Q: What does r²SCAN give for BaAuIn₂Ge in I4mm (in the unit cell of BaAuAl₂Ge)?
A: The mean nearest-neighbor separation is 2.735 angstrom and the mean distance d_avg of the 4 nearest atoms from the In site is 2.745 angstrom.

Task: estimate the PET-OMat-S (machine-learned potential) result for Ni₄GaAs₃ in P6̄m2 (remark: without LO-TO splitting).
Answer: highest phonon wavenumber at q = 0 (without LO–TO splitting) 293 cm-1

Q: What does PBEsol give for Zr₆CuGa in Pm3̄?
A: The E_f is -0.20 eV/atom.

Task: estimate the PET-OMat-S+D3(BJ) (machine-learned potential) result for Mg₂Cd₂SSe₃ in P3m1.
Answer: E_f -0.93 eV/atom

Task: estimate the PET-MAD-S 1.6 (machine-learned potential) result for Ti2Ru3IrAl2 in I-4m2.
Answer: elastic tensor component C44 96.18 GPa, Poisson's ratio (Voigt–Reuss–Hill average) 0.259, longitudinal acoustic velocity (polycrystalline average) 6.036 km/s, polycrystalline transverse sound velocity 3.442 km/s and Debye temperature derived from elastic moduli 473.7 K

Task: estimate the PBEsol result for In₃GaSb₄ in Pmm2.
Answer: Hill shear modulus 21.67 GPa, E_VRH 55.92 GPa, Poisson's ratio (Voigt–Reuss–Hill average) 0.290, calculated Vickers hardness (empirical relation) 3.272 GPa, longitudinal acoustic velocity (polycrystalline average) 3.601 km/s and polycrystalline transverse sound velocity 1.957 km/s

Task: estimate the Stillinger-Weber (force field) result for Zn₄STe₃ in I4̄2m.
Answer: bulk modulus B_0 77 GPa

Q: What does EAM (force field) give for hcp Mg (uniaxially strained by -3.6% along [112̄0], zero transverse strain)?
A: The strain energy E_s is 5.661 meV per atom and the applied uniaxial stress (σ > 0 for tension) is -2.056 GPa.

Task: estimate the PET-OMAD-S (machine-learned potential) result for TiMoInC in P6̄m2.
Answer: volume per atom 14.4 A^3/atom

Task: estimate the r2SCAN+rVV10 result for WMo₂Se₂Te₄ in P3m1 (remark: without LO-TO splitting).
Answer: highest phonon wavenumber at q = 0 (without LO–TO splitting) 296 cm-1

Q: What does PBEsol give for Ga₂AlAs₃ in I4̄m2 (biaxial ε_∥ = -1%, (001) plane)?
A: The strain energy E_s is 1.719 meV per atom and the half-trace of the in-plane stress tensor (compression negative) is -1.159 GPa.

Q: What does r2SCAN+D3(BJ) give for NbPt₂S₅Se in P3m1?
A: The volume per atom is 19.5 A^3/atom.